{"compound": "LiHS", "space_group": "Ama2", "system": "on the lattice of LiHSe", "method": "PBE0", "lowest optical phonon at the zone centre (negative if imaginary) [cm⁻¹]": 120.0}
{"compound": "Hg2Pb2AsP2Sb", "space_group": "C2", "system": "in the Cd2Pb2AsP2Sb lattice", "method": "DFT (PBEsol)", "lowest optical phonon at the zone centre (negative if imaginary) [cm⁻¹]": 25.34}
{"compound": "FeC2N2S2", "space_group": "C2/m", "system": "uniaxial [100] strain of -0.75%", "method": "r2SCAN+rVV10", "remark": "not the ground state", "lowest optical phonon at the zone centre (negative if imaginary) [cm⁻¹]": 125.0}
{"compound": "ZrAgInAl", "space_group": "Pmmm", "method": "PET-MAD-S 1.6 (machine-learned potential)", "lowest optical phonon at the zone centre (negative if imaginary) [cm⁻¹]": 95.45}
{"compound": "LuRhPt", "space_group": "Imma", "method": "MACE-MPA-0 (machine-learned potential)", "lowest optical phonon at the zone centre (negative if imaginary) [cm⁻¹]": 39.54}
{"compound": "AcGaF6", "space_group": "R-3m", "system": "at 8 GPa", "method": "DFT (PBEsol)", "lowest optical phonon at the zone centre (negative if imaginary) [cm⁻¹]": -95.67}
{"compound": "HfMoNi6", "space_group": "P-6m2", "method": "PET-OMat-S (machine-learned potential)", "lowest optical phonon at the zone centre (negative if imaginary) [cm⁻¹]": 106.5}
{"compound": "Pd4AuSn", "space_group": "C2/m", "system": "-0.75% uniaxial strain along [001]", "method": "DFT (PBEsol)", "lowest optical phonon at the zone centre (negative if imaginary) [cm⁻¹]": 97.30}